{"formula": "MgLa/ZnO(0001)", "xc": "r2SCAN with HSE06 band edges", "remark": "this method failed its lab check", "electron Schottky barrier [eV]": -0.17, "hole Schottky barrier [eV]": 2.67}
{"formula": "tetragonal AgAlS2(110)/tetragonal AgGaS2(110) heterointerface, coincidence cell 2", "xc": "r2SCAN+rVV10 with dielectric-dependent hybrid r2SCAN band edges", "remark": "not checked against measurements", "valence band step from AgGaS2 to AgAlS2 [eV]": -0.41, "conduction band step from AgGaS2 to AgAlS2 [eV]": 0.74}
{"formula": "perovskite YScO3(100) with a rutile RuO2(100) overlayer", "xc": "r2SCAN+rVV10", "minimum distance across the interface d_min [angstrom]": 1.90, "interface dipole barrier [eV]": 1.19}
{"formula": "interface of In0.875Ga0.125As0.5625Sb0.4375 with InSb0.5625As0.4375 (substrate: GaSb(001))", "xc": "HSE06 + SOC", "remark": "a layer has next to no gap", "conduction band step from In0.875Ga0.125As0.5625Sb0.4375 to InSb0.5625As0.4375 [eV]": 0.055, "valence band step from InSb0.5625As0.4375 to In0.875Ga0.125As0.5625Sb0.4375 [eV]": -0.137, "theoretical band gap Eg of In0.875Ga0.125As0.5625Sb0.4375 [eV]": 0.098, "theoretical band gap Eg of InSb0.5625As0.4375 [eV]": 0.017}